Simulation summary

Within r²SCAN+D3(BJ), Mg5VO6 (C2/m) is found to have a maximum spin magnetic moment on a single atom of 2.364 Bohr magnetons.
Within DFT-HSE06, Ge substituting for O (2-fold site) in ZnMoO4 (P2/c) (6.25% Ge) (remark: doubtful: differences from other cells or methods may come from unequal k-meshes, smearings or other settings) is found to have a maximum spin magnetic moment on a single atom of 1.166 Bohr magnetons.
Ho2O3 (P-3m1) was studied in HISS (remark: not the ground state), where its maximum spin magnetic moment on a single atom equals 3.938 Bohr magnetons.
Within PBEsol+U+SOC, SrFe2O6 (P-31m) is found to have a maximum spin magnetic moment on a single atom of 2.896 Bohr magnetons and a maximum on-site orbital magnetic moment (absolute value) of 0.013 Bohr magnetons.
an Ag2Cu2TeO6(010) slab (C2/m) (film 4.4 angstroms in thickness) was studied in DFT-r2SCAN (remark: not the ground state), where its maximum spin magnetic moment on a single atom equals 0.541 Bohr magnetons.
a Sr2FeTaO6(010) slab (P21/c) (film 11.2 angstroms in thickness) was studied in DFT-PBEsol (remark: not the ground state), where its maximum spin magnetic moment on a single atom equals 3.805 Bohr magnetons.
Within DFT-HSE06, a vanadium(III) oxyfluoride(100) slab (Pnma) (film 10.5 angstroms in thickness) is found to have a maximum spin magnetic moment on a single atom of 1.719 Bohr magnetons.
Within HSE12s, Li2ScMnSe4 (P2/m) is found to have a maximum spin magnetic moment on a single atom of 4.435 Bohr magnetons.
Within DFT (LDA), a (100) film of W3MoC4 (about 7 Å thick ({11-20} on the underlying hexagonal axes), with Cr for the outermost Mo) (remark: doubtful) is found to have a maximum spin magnetic moment on a single atom of 0.000 Bohr magnetons.
Within DFT-PBEsol, the (010) surface of MnBiS2Cl (Pnma) (5.7 Å film) (remark: not the ground state) is found to have a maximum spin magnetic moment on a single atom of 4.184 Bohr magnetons.
Within DFT-HSE06, an orthorhombic bismuth ferrite(100) slab (film 8.3 angstroms in thickness) (remark: not the ground state; doubtful: the result may have an error that comes from the set-up or the analysis) is found to have a maximum spin magnetic moment on a single atom of 4.170 Bohr magnetons.
A Re-on-Ti substitution (ReTi) in LN-type zinc metatitanate (1/8 substitution) was studied in DFT-r2SCAN (remark: doubtful: differences from other cells or methods may come from unequal k-meshes, smearings or other settings), where its maximum spin magnetic moment on a single atom equals 1.627 Bohr magnetons.
a ScInMnSe3(110) slab (Cmcm) (film 7.4 angstroms in thickness) was studied in DFT-r2SCAN (remark: not the ground state), where its maximum spin magnetic moment on a single atom equals 4.237 Bohr magnetons.
Sc2CrSbO8 (Cmmm) was studied in DFT (LDA), where its maximum spin magnetic moment on a single atom equals 1.046 Bohr magnetons.
Within EV93, an In2V2O7(110) slab (C2/m) (film 15.4 angstroms in thickness) is found to have a maximum spin magnetic moment on a single atom of 0.987 Bohr magnetons.
Within DFT-HSE06, a neutral F vacancy defect (VF) (2-fold site) in CsPb2F5 (I4/mmm) (32-atom simulation cell) (remark: doubtful: the result may have an error that comes from the set-up or the analysis) is found to have a maximum spin magnetic moment on a single atom of 0.081 Bohr magnetons.